First-principles data

r²SCAN ΔSCF on HSE06 geometries predicts that a Ge atom (bonded to 4 Si at 2.41 to 2.70 Å; 2.1 Å from the defect's centre; 7.4 Å into the Si0.75Ge0.25 from the interface) at a Ge vacancy (charge -2; 6.3 Å into the Si0.75Ge0.25 from the interface) in a stack of SiO2 on Si0.75Ge0.25(001) biaxially strained to the Si lattice constant (remark: atoms' shifts narrowly missed their lab check; one small model of the interface; the alloy is an ordered stand-in) has a Ge 2p binding energy shift with respect to the same atom without the defect of -1.08 eV.
rev-vdW-DF2 predicts that the transition state for H penetration into the Si-terminated Mo3Si(110) surface (the least strongly bound of 10.3 H/nm² adsorbed atoms (7 per cell), the others staying on the surface, on the path between its preferred site in the top 2.15 Å and its preferred site 2.15 to 4.3 Å below the surface) has a maximum host-atom displacement induced by all H atoms in the cell of 0.22 angstrom and a substrate distortion energy E_dist per cell from all hydrogen atoms combined of 0.98 eV.
LDA gives Be and Si co-doped wurtzite GaN (16.7% and 16.7% of cation sites, respectively) (σ = 0, Ga32Be8Si8N48 SQS (one configuration), lowest path found for P reversal of 48 f.u., no constraint on the path) (remark: not checked against measurements) an activation barrier for ferroelectric switching of 105.2 meV per formula unit.
LAK on r²SCAN geometries predicts that a Ga atom (bonded to 5 O; 3.97 Å from the defect) at an O vacancy holding one H (charge +1; as H on metal; the missing O was bonded to 2 In and 2 Ga; nearest metals Ga at 1.8 Å, In at 2.2 Å, Ga at 2.3 Å, In at 2.4 Å and Ga at 3.4 Å) in amorphous In-Ga oxide (In:Ga = 2:1) (remark: such values missed their lab check; a learned potential made the glass; the structure isn't a minimum in HSE06) has a C_Q (e²qQ/h) of ⁷¹Ga of 13.0 MHz.
r²SCAN ΔSCF predicts that a C atom (bonded to 1 Si at 1.99 Å and 5 Ti at 2.01 to 2.10 Å; bonded to the added Si; 2.0 Å into the electrode from the electrode's outer plane) at Si on Ti's site (in the electrode's outer plane) in a stack of monoclinic HfO2(001) between Ti3AlC(001) electrodes (remark: atoms' shifts narrowly missed their lab check; one small model of the interface; atoms move off their sites; the stack's own moments are left out) has a C 1s binding energy shift with respect to the same atom without the defect of 0.35 eV.
r²SCAN predicts that AlN (space group P63mc) doped with 3.0×10²¹ cm⁻³ S (6.25% of the N sublattice) (regularly spaced neutral dopants, constrained to the pristine r2SCAN cell, no SO coupling) (remark: not checked against measurements) has a net magnetic moment per dopant of 1 μB, a S local moment of 0.00 μB and a magnetic moment on the neighbours of S of 0.22 μB.
DD-PBE0 on r²SCAN geometries gives Ir interstitial in a-MgSiO3 (total charge +1, sample mean over the set of cells) (remark: not checked against measurements; a learned potential made the glass) an activation barrier for moving 10 Å from the ground-state site of 2.64 eV.
HSE06 ΔSCF on r²SCAN+rVV10 geometries gives a surface Zr atom (bonded to 6 O; 1.3 Å below the adsorbate-free surface's top heavy atom) beside intact adsorbed AlMe2Cl on hydroxyl-covered monoclinic ZrO2(-111) with a bridging OH density of 4.5 × 10¹⁴ cm⁻² (surface coverage 0.75 nm⁻²) (remark: its lab check passed, but had no case like this; partly dissociated, with a bond stretched by over 18%; a bond of the surface opens; less sure for a transition metal in a compound) a Zr 3d5/2 chemical shift referenced to the substrate's own Zr 3d5/2 line of 0.48 eV.